Computed values

Crystal; System; Functional; Remark; Result
splitting of Ir(C2H4)2* into co-products Ir(C2H4)* and C2H4* on the (100) face of iridium; -; RPBE//rev-vdW-DF2; "this method puts whole depositions too far uphill; a bond is so stretched that an adsorbate may be little more than its pieces"; ΔE of reaction with adsorbates at infinite separation -0.37 eV
reaction Mo(C6H6)2* + O* → Mo(C6H6)* + cyclo[CH(O)CHCHCHCHCH]* on Mo(321); -; RPBE//rev-vdW-DF2; "this method puts whole depositions too far uphill; an adsorbate's ring lies on the surface, and has nearly left its metal"; ΔE of reaction with adsorbates at infinite separation 0.86 eV
(100)-oriented Si0.5Ge0.5 with a 2×1 surface whose dimer atoms each carry one Cl; "etch step (*Si)SiCl3 → *SiCl + SiCl2(g) (SiCl2 leaving; once the site has reacted with 2 HCl), reactive Si, pre-reaction bond lengths Cl 2.04, Cl 2.04, Cl 2.04, Si 2.38 Å, 2.04 Å and 2.38 Å bonds broken, 1.22 nm² supercell"; HSE06-D3(BJ)//r2SCAN+rVV10 with a ωB97M-V cluster correction; "r2SCAN+rVV10 missed its lab check on desorption; includes the strain of a crowded layer; may include the relief of strain in an etched pit; one random arrangement of the alloy"; "reaction energy for infinitely separated products 1.38 eV; desorption energy of the gas-phase product 0.29 eV"
clean ruthenium (0001) surface; reaction Ru(EtCp)2 → Ru(EtCp)* + EtCp* (dissociative adsorption), surface supercell of 1.01 nm²; r2SCAN+rVV10; not checked against measurements; "reaction energy relative to the separated reactants -3.74 eV; ΔE_rxn from the separated reactants to the product, at the most favourable site found -3.94 eV"
the reaction CNH* → CN* + H* on Al-terminated Ni2Al3(10-11); -; rev-vdW-DF2; not checked against measurements; ΔE of reaction with adsorbates at infinite separation -0.18 eV
reaction Ru(C6H6)(chd)* → Ru(C6H6)* + chd* on Al/Ru-terminated RuAl(110); chd: 1,3-cyclohexadiene; r2SCAN+rVV10//rev-vdW-DF2; "this method puts whole depositions too far uphill; the slab's lower magnetic state isn't used"; ΔE of reaction with adsorbates at infinite separation -2.59 eV
surface decomposition of Hf(CH3O)* to Hf* + CH3O* on the mixed Hf/N termination of HfN(100); -; r2SCAN+rVV10//rev-vdW-DF2; this method puts whole depositions too far uphill; ΔE of reaction with adsorbates at infinite separation 0.78 eV
decomposition of surface-bound CH3CH2OH to surface-bound CH2CH2OH and H on Rh(111) with 3.0 coadsorbed PF3 per nm²; A = 1.01 nm²; rev-vdW-DF2; not checked against measurements; ΔE of reaction with adsorbates at infinite separation -0.01 eV
Nb2O5 with an amorphous structure; reaction Nb-O + H2 → Nb-H + H-O of one molecule with one Nb-O bond, single typical site: bond length 1.86 Å, Nb under attack with 6 O neighbors, departing O with 2 Nb neighbors and a bond angle of 145°; rev-vdW-DF2 on r2SCAN+rVV10 geometries; "the same calculation in r2SCAN+rVV10 missed its lab check on reaction energies; a learned potential made the glass; other bonds change too; the search is unsure in glasses with a metal; reducing the cations instead may be far more favourable; the attacked bond doesn't fully break"; reaction energy ΔE referenced to the isolated molecule and the bare glass, negative if favorable 0.91 eV
cyclo[C(CHCH2)CHCHCHCH](ads) → cyclo[C(CHCH)CHCHCHCH](ads) + H(ads) on Ni/Si-terminated NiSi(010), axes ordered b < a < c; -; RPBE//rev-vdW-DF2; not checked against measurements; ΔE of reaction with adsorbates at infinite separation 0.68 eV
I migration from adsorbed ZrI4 to adsorbed Al(N(CH3)2)3 to give Al(N(CH3)2)3I* + ZrI3* on Al-terminated D023-ZrAl3(110); -; r2SCAN+rVV10//rev-vdW-DF2; this method puts whole depositions too far uphill; ΔE of reaction with adsorbates at infinite separation 0.80 eV
the reaction Si2Cl6* → SiCl2SiCl3* + Cl* on Si-terminated ZrSi2(021) (axes c < a < b); -; rev-vdW-DF2; "not checked against measurements; an adsorbed state has a lower form, perhaps behind a barrier"; ΔE of reaction with adsorbates at infinite separation -1.69 eV
MoO2NBr* → MoO2Br* + N* on the Mo/N-terminated β-Mo2N(001) surface; -; RPBE//rev-vdW-DF2; this method puts whole depositions too far uphill; ΔE of reaction with adsorbates at infinite separation -0.22 eV
the reaction Rh(Cp)* → Rh(cyclo[CCHCHCHCH])* + H* on Al/Rh-terminated RhAl(110) precovered with 4.9 AlCl per nm²; 1.01 nm² cell; rev-vdW-DF2; "this method puts whole depositions too far uphill; an adsorbed state may be short-lived"; ΔE of reaction with adsorbates at infinite separation 0.82 eV
Si(100)-(2×1), with one F on each dimer atom; etch step (*Si)2(*SiF)Si• + SF4(g) → (*Si)2(*SiF)SiF + SF3(g) (the dangling bond taking F from SF4), 1.18 nm² cell; HSE06-D3(BJ)//r2SCAN+rVV10 with a CCSD(T) cluster correction; "not checked against measurements; a structure isn't fully relaxed"; "energy of reaction for infinitely separated reactants and products -1.60 eV; desorption energy of the gas-phase product 0.13 eV"
amorphous TiSi2O6; reaction Si-O + H2O → Si-OH + H-O of one molecule with one Si-O bond, at one 1.64 Å bond picked for a low product, with the attacked Si bonded to 4 O, and the leaving O to 1 Si and 1 Ti at an angle of 140° to the bond; r2SCAN on r2SCAN+rVV10 geometries; "the same calculation in r2SCAN+rVV10 missed its lab check on reaction energies; a learned potential made the glass; the search is unsure in glasses with a metal"; reaction energy ΔE referenced to the isolated molecule and the bare glass, negative if favorable -0.94 eV
Ta(110) with 0.8 F per nm² on its terrace; etch step *TaF2 + *F → TaF3(g) (the Ta is an adatom, and takes F from the terrace), 1.23 nm² cell; r2SCAN+rVV10; not checked against measurements; "ΔE_rxn before desorption of the products 0.87 eV; reaction energy to the adsorbed product in its lowest form found 0.77 eV"
alpha-cristobalite SiO2 (101) surface, single silanol coverage 4.9 /nm²; "reaction O-InMe(dmp)* + O3 → O-In(dmp)(OOOMe)* (oxidant's insertion; following O-H* + InMe2(dmp) → O-InMe(dmp)* + CH4; the grafted In is bonded to one O of the surface; dmp = 3-dimethylaminopropyl), surface supercell of 1.63 nm²"; r2SCAN+rVV10; not checked against measurements; reaction energy relative to the separated reactants -3.06 eV
In2O3 with an amorphous structure; reaction In-O + H2S → In-SH + H-O of one molecule with one In-O bond, site picked for a low product: 2.32 Å bond, attacked In coordinated by 5 O, leaving O coordinated by 4 In at 90°, 105°, 135° to the bond; r2SCAN on r2SCAN+rVV10 geometries; "the same calculation in r2SCAN+rVV10 missed its lab check on reaction energies; a learned potential made the glass; other bonds change too; the search is unsure in glasses with a metal; the molecule falls apart with no barrier; includes a lasting rearrangement of the glass"; reaction energy ΔE referenced to the isolated molecule and the bare glass, negative if favorable 1.30 eV
the reaction CH3CH(CH3)O* → CH3CH(CH2)O* + H* on Si/Ti-terminated C54-TiSi2(131) (axes a < b < c); -; optB88-vdW//rev-vdW-DF2; not checked against measurements; ΔE of reaction with adsorbates at infinite separation 0.26 eV
reaction Ta((CH3)3CN)(HN(CH3)2)(NH2)* → Ta((CH3)3CN)(NH2)* + HN(CH3)2* on N-terminated ε-TaN(10-11); -; rev-vdW-DF2; this method puts whole depositions too far uphill; ΔE of reaction with adsorbates at infinite separation -0.43 eV
amorphous Si3N4 with 4.3 NH2 and 4.3 NH per nm²; etch step (*N)3Si(NH2) + HCl(g) → (*N)2SiCl(NH2) + *NH (HCl breaking the Si-N back bond), Si site, starting Si-N bonds (Å): 1.73, 1.73, 1.79, 1.79, cell 1.16 nm²; RPBE//r2SCAN+rVV10; "not checked against measurements; its edge-sharing tetrahedra may be unusually reactive; one patch of a glass that a learned potential made; one site of one small amorphous model; the surface is metastable, as it has a lower form"; reaction energy from the separated reactants to the product 0.84 eV
OH/H-terminated Ge(100)-(2×1) (one of each per dimer, all OH on one side of the row); etch step (*Ge)2(*GeH)Ge(OH) + HCl(g) → (*Ge)2GeCl(OH) + *GeH2 (HCl breaking the Ge-Ge dimer bond), the Ge atom with initial neighbours O 1.80 Å, Ge 2.44 Å, Ge 2.45 Å, Ge 2.51 Å, cleaving its 2.51 Å bond, 1.28 nm² slab cell; HSE06-D3(BJ)//r2SCAN+rVV10 with a ωB97M-V cluster correction; not checked against measurements; reaction energy from separated reactants to product -0.72 eV
elementary step AlH(CH3)2* → AlH(CH3)* + CH3* over the Al termination of Al3Ta(110) in the presence of preadsorbed iodine (5.7 atoms/nm²); A = 1.4 nm²; optB88-vdW//rev-vdW-DF2; "this method puts whole depositions too far uphill; an adsorbed state may be short-lived; the layer rearranges into a higher form than its reference, and a lower one may exist"; ΔE of reaction with adsorbates at infinite separation 0.40 eV
clean AlAs(110) slab; "reaction GaCl3(g) → GaCl2* + Cl* (dissociative adsorption; GaCl2 goes to the As atom and Cl to the Al atom) at two bonded surface atoms (bare Al and bare As), simulation cell of area 1.36 nm²"; rev-vdW-DF2//r2SCAN+rVV10; "not checked against measurements; other bonds change too"; reaction energy relative to the separated reactants -2.11 eV
the reaction SiH3CH3* → CH3* + SiH3* on Co/Si-terminated CoSi2(110); -; r2SCAN+rVV10//rev-vdW-DF2; not checked against measurements; ΔE of reaction with adsorbates at infinite separation -1.01 eV
reaction AlH(iPr-amd)* → Al(iPr-amd)* + H* on Al/Cu-terminated η2-CuAl(001) (axes b < c < a); iPr-amd: N,N'-diisopropylacetamidinate; RPBE//rev-vdW-DF2; this method puts whole depositions too far uphill; ΔE of reaction with adsorbates at infinite separation 0.20 eV
LaAlO3 with an amorphous structure; reaction Al-O + H2S → Al-SH + H-O of one molecule with one Al-O bond, at one typical 1.72 Å bond of the attacked AlO4 unit, leaving O shared by 1 Al and 2 La, its other bonds at 127° and 127° to this one; r2SCAN+rVV10; "this method missed its lab check on reaction energies; a learned potential made the glass; other bonds change too; the search is unsure in glasses with a metal; the molecule falls apart with no barrier; the attacked bond doesn't fully break; includes a lasting rearrangement of the glass"; reaction energy ΔE referenced to the isolated molecule and the bare glass, negative if favorable 1.27 eV
pristine amorphous HfO2 surface; etch step Br2(g) → Br (on 1 Hf and 1 O) + Br (on 1 Hf) (Br2 breaking its Br-Br bond), cell area 1.19 nm²; RPBE//r2SCAN+rVV10; "not checked against measurements; one patch of a glass that a learned potential made"; "reaction energy from the separated reactants to the product 0.16 eV; relative energy of the most energetically favourable product found for the same dissociation (separated reactants taken as zero, bonding possibly unlike that in the equation) -0.42 eV"
hydroxylated anatase TiO2(001) with 4.7×10¹⁴ cm⁻² terminal OH groups; "reaction O-TiCl3* + H2O → O-TiCl2(OH)* + HCl (co-reactant's ligand exchange; following O-H* + TiCl4 → O-TiCl3* + HCl; the grafted Ti is bonded to one O and one OH of the surface), surface supercell of 1.28 nm²"; RPBE//r2SCAN+rVV10; not checked against measurements; energy change from the separated reactants to the separated products, at the energetically preferred site found -0.34 eV
bare tetragonal W2N(001), of the β-Mo2N type; etch step NF3(g) → 2 F (each on 1 W) + NF (on 1 W) (NF3 breaking its N-F bond), cell area 1.46 nm²; rev-vdW-DF2//r2SCAN+rVV10; "not checked against measurements; its electronic state is in doubt; the surface is metastable, as it has a lower form"; reaction energy from the separated reactants to the product -7.88 eV
the reaction CNC(CH3)NC* → CNC(CH2)NC* + H* on Ni(111); -; r2SCAN+rVV10//rev-vdW-DF2; not checked against measurements; ΔE of reaction with adsorbates at infinite separation 0.63 eV